Simulation summary

Compound  Space group  System  Theory  Remark  Formation energy [eV]
WMoSe2Te2  P-6m2  neutral Te-on-W antisite, 24-atom cell, from the pure elements  PBE  doubtful: it includes the strain energy of another functional's geometry  4.45
2H-AlN  -  neutral nitrogen self-interstitial, supercell size: 48 atoms, chemical potential limit: N-rich  PBE  -  4.74
trigonal TiSnS4  #164  neutral vacancy on the tin sublattice, 24-atom cell, μ_i = μ_i(pure element)  TPSS  doubtful: it includes the strain energy of another functional's geometry  3.34
L1₁-ordered PtCu  -  neutral platinum on the copper site, supercell size: 32 atoms, chemical potential limit: Pt-rich  PBE  -  0.01
rhombohedral ordered Sn0.25Si0.25Ge0.5  #160  neutral germanium on the silicon site, 28-atom cell, μ_i = μ_i(pure element)  PBE  -  -0.16
NbW2S6  -  neutral S-on-W antisite (site 1 of 2) in a sheet, 27-atom cell, from the pure elements  r2SCAN  -  5.16
cubic Li2LaAl  #225  neutral vacancy on the lithium sublattice, 32-atom cell, μ_i = μ_i(pure element)  r2SCAN  doubtful: it includes the strain energy of another functional's geometry  0.67
trigonal In4GaAlN6  #156  neutral vacancy on the indium sublattice (site 3 of 4), 36-atom cell, μ_i = μ_i(pure element)  LDA  -  6.69